DFT results

| compound | system | functional | result |
|---|---|---|---|
| Sn_2 cluster on a 1T-SnS2 monolayer | lowest flat-lying form | r²SCAN+rVV10 | shortest Sn-Sn distance within the cluster 3.21 Å; shortest distance to a surface S atom 2.51 Å; net Bader charge on the cluster 1.39 e; net Hirshfeld spin moment on the cluster 0.0 μB; adhesion energy against the free cluster frozen in this shape (positive if bound) 2.76 eV |
| Sn_6 cluster adsorbed on Ag(111) | lowest flat-lying form | r²SCAN+rVV10 | shortest Sn-Sn distance within the cluster 2.97 Å; shortest distance to a surface Ag atom 2.85 Å; net Bader charge on the cluster 0.98 e; net Hirshfeld spin moment on the cluster 0.0 μB; adhesion energy against the free cluster frozen in this shape (positive if bound) 8.09 eV |
| Sn_6 cluster adsorbed on Rh(111) | lowest heaped or upright form | DFT-PBEsol | shortest Sn-Sn distance within the cluster 3.03 Å; shortest distance to a surface Rh atom 2.55 Å; net Bader charge on the cluster 2.07 e; net Hirshfeld spin moment on the cluster 0.0 μB; adhesion energy against the free cluster frozen in this shape (positive if bound) 15.29 eV |